First-principles data

formula & space group & system & functional & remark & E$_{f}$ [eV per atom] \\
\hline
Pd$_{5}$Pt$_{2}$Fe$_{2}$ & C2/m, monoclinic & - & r2SCAN & doubtful: it includes the strain energy of another functional's geometry & -0.17 \\
Ir$_{6}$Hf$_{5}$Mg & Immm, orthorhombic & - & PET-OMat-S (machine-learned potential) & - & -0.90 \\
CoRuMnV & F$\bar{4}$3m, cubic & - & r2SCAN & - & -0.24 \\
V$_{2}$Ta$_{2}$PbO$_{11}$ & R$\bar{3}$m, rhombohedral & - & PBEsol & - & -2.52 \\
Cu$_{2}$Ni$_{2}$Ru & R$\bar{3}$m, rhombohedral & - & rMS-RPBEl & doubtful: it includes the strain energy of another functional's geometry & 0.10 \\
Au$_{2}$AgNi$_{9}$C$_{3}$ & P$\bar{3}$m1, trigonal & - & optPBE-vdW & - & 0.09 \\
GaPdSr & P$\bar{6}$2m, hexagonal & - & PET-OMAD-S (machine-learned potential) & - & -0.60 \\
BiSbSe2Te & P21/m & sheet, 1 layer & TM & doubtful: it includes the strain energy of another functional's geometry & -0.24 \\
Sc$_{5}$RbSe$_{8}$ & C2/m, monoclinic & - & PBEsol & - & -1.70 \\
Sn$_{2}$Sc$_{6}$Si & P$\bar{6}$2m, hexagonal & - & r2SCAN+SOC & doubtful: it includes the strain energy of another functional's geometry & -0.67 \\
CoLa$_{4}$Sb$_{2}$ & Cmmm, orthorhombic & - & vdW-DF-cx & - & -0.69 \\
InSc$_{2}$N$_{3}$ & Cmcm, orthorhombic & - & r2SCAN & - & -1.40 \\
IrCu & C2/m & - & HSE06 & doubtful: it includes the strain energy of another functional's geometry & 0.20 \\
Ni$_{2}$Y$_{7}$Se$_{2}$ & Imm2, orthorhombic & - & PET-OMat-S (machine-learned potential) & - & -0.81 \\
AuMnSe$_{4}$ & P2/m, monoclinic & - & optB88-vdW & doubtful: it includes the strain energy of another functional's geometry & -0.22 \\
IrCo$_{3}$Ti$_{2}$ & R$\bar{3}$m, rhombohedral & - & r2SCAN-L & doubtful: it includes the strain energy of another functional's geometry & -0.34 \\
V3Ru & Fm-3m & - & PET-OMAD-S (machine-learned potential) & - & -0.30 \\
Cu$_{4}$YP$_{2}$ & P4$_{2}$/mnm, tetragonal & - & OFR2 & doubtful: it includes the strain energy of another functional's geometry & -0.57 \\
Mo$_{2}$W$_{3}$Ge$_{2}$Si$_{8}$ & C2/m, monoclinic & - & r2SCAN+D3(BJ)+SOC & - & -0.32 \\
Ga$_{2}$Sr$_{5}$ & C2/c, monoclinic & - & LDA & doubtful: it includes the strain energy of another functional's geometry & -0.27 \\
Mn3Fe3Co2Ni4 & P4mm & - & r2SCAN & doubtful: it includes the strain energy of another functional's geometry & 0.07 \\
Fe$_{4}$NbZr$_{3}$P$_{4}$ & Pm, monoclinic & - & mBEEF & - & -0.93 \\
Au$_{4}$KRbCs$_{6}$P$_{4}$ & Cm, monoclinic & - & MS-B86bl & doubtful: it includes the strain energy of another functional's geometry & -0.43 \\
Ag$_{3}$Ti$_{3}$Hf$_{3}$Hg$_{2}$Mg & Cmm2, orthorhombic & - & MACE-MPA-0 (machine-learned potential) & - & -0.11 \\
InAlCuAgTe$_{4}$ & I$\bar{4}$, tetragonal & - & PET-OMat-S (machine-learned potential) & - & -0.32 \\
PtRh$_{2}$V & Ama2, orthorhombic & - & r2SCAN & - & -0.47 \\
Ag$_{5}$AuY$_{6}$ & P2/m, monoclinic & - & PET-OMat-S (machine-learned potential) & - & -0.44 \\
Pd$_{2}$AsTe & P2$_{1}$/c, monoclinic & - & AM05 & doubtful: it includes the strain energy of another functional's geometry & -0.29 \\
Zn$_{5}$MgSSe$_{5}$ & Pm, monoclinic & - & SevenNet-l3i5+D3(BJ) (machine-learned potential) & - & -0.79 \\
Y2Se3 & R-3c & - & MS0 & doubtful: it includes the strain energy of another functional's geometry & -2.05 \\
Pb$_{4}$Ca$_{2}$Te$_{3}$Se$_{3}$ & Pmmm, orthorhombic & - & PET-OMat-S (machine-learned potential) & - & -0.89 \\
Ni$_{2}$CoV$_{2}$Si$_{4}$ & I4mm, tetragonal & - & r2SCAN & - & -0.19 \\